DFT results

At the DFT (r2SCAN) level, substitutional vanadium on the titanium site in anatase TiO2 (net spin 1 μB at charge +2 and 0 μB at charge +1) (remark: the same atoms are lower as another defect; one charge would lose its carrier to a band; the host itself traps this carrier about as well; this method missed its lab check) shows a (1+/2+) charge transition level above the VBM of 0.00 eV and a (1+/2+) charge transition level below the CBM of 2.53 eV.
According to optB86b-vdW on r2SCAN geometries, zinc impurity atoms dissolved in orthorhombic RhSi (space group Pnma) (rich limits set by the pure elements or spontaneous vacancies, ignoring other compounds) (remark: not checked against measurements) has a Q_int (equilibrium, Rh-rich, from the most stable site) of 2.98 eV and a Q_int (equilibrium, Si-rich, from the most stable site) of 2.42 eV.
At the LAK with a full core hole on r2SCAN geometries level, an O atom (neighbours Ga at 1.81 Å (which has 4 O), Ga at 1.86 Å (5 O), Ga at 2.15 Å (5 O)) in a-Ga2O3 (defect-free, quenched sample 6, 1 eV broadening, energy scale calibrated to ZnO's measured peak) (remark: not checked against measurements; a learned potential made the glass) shows a peak absorption cross section at the oxygen K edge (1st peak out of 4) of 1.08 Mb, an O K-edge XAS intensity at the top of peak 2 of 4 (as a cross section) of 0.89 Mb, a σ_peak (O K-edge XAS, peak 3 of 4) of 0.83 Mb and a σ_peak (O K-edge, peak 4 of 4) of 0.38 Mb.
At the PBEsol (partly with r2SCAN force constants) + T-matrix and Boltzmann transport level, interstitial Fe in C (space group Fd-3m) (charge +2, no free-carrier scattering, 1e20 defects/cm³) (remark: the same calculation in r2SCAN missed its lab check on dopants that give free carriers; from a small supercell, whose images affect the defect strongly) shows a phonon thermal conductivity at room temperature including only the defect's force-constant perturbation and not its mass of 439 W m-1 K-1.
According to DFT (r2SCAN), Ru diffusion along the Rh(111)/β-Si3N4(0001) coincidence interface (matched at 25:3 surface cells, rotated by 30°, Si3N4 strained by 2% and 2%) (remark: this method missed its lab check; an idealized interface) has an activation energy for migration of the Ru–vacancy pair on Rh sites along [-101] of 2.41 eV, an activation energy for migration of the Ru–vacancy pair on Rh sites along [1-21] of 2.41 eV, an E_m of the Ru interstitial/interstitialcy along [-101] of 2.61 eV and an E_m of the Ru interstitial/interstitialcy along [1-21] of 2.61 eV.
According to DD-r2SCAN, Mg_Zn–Zn_Ga in monoclinic ZnGaInO4 (space group P2/m) (with its cations ordered, net spin 1 μB at charge 0 and 0 μB at charge -1) (remark: the carrier changes its orbital on the way; such barriers missed their lab check, and real ones can be far lower) has a classical activation energy for electron capture at charge 0, from the CC diagram of 0.47 eV, an activation barrier for capture of an electron at charge 0, Marcus model of 0.70 eV and a Marcus-theory energy barrier to hole capture, initial charge -1 of 0.01 eV.
At the DD-PBE0 on HSE06 geometries level, Nb_Zr–V_O in monoclinic ZrO2 (space group P21/c) (charge -2, spin 1/2, on the O site with 4 Zr at a mean 2.21 Å, about C1 symmetry, nucleus: O with 2 Zr at 2.02 to 2.04 Å and 1 Nb at 2.07 Å, 2.07 Å from the atom with the most spin) shows an a_iso(¹⁷O) of -1.87 MHz, an anisotropic ¹⁷O hyperfine coupling constant b (A∥ = a + 2b) of -5.10 MHz and a Voronoi spin population of the atom of 0.042 electrons.
According to B3LYP-D4/C-PCM with no outer waters, [Y(C3H2O4)(OH)(H2O)4](aq) (pentagonal bipyramidal, singlet, ligand bound by 2 carboxyl O; ligand, in any protonation state: malonate) has an Y–O(carboxyl) bond length of 2.297 Å, an Y–OH distance of 2.106 Å, a shortest yttrium–water bond length of 2.431 Å and a longest Y–O(aqua) distance of 2.461 Å.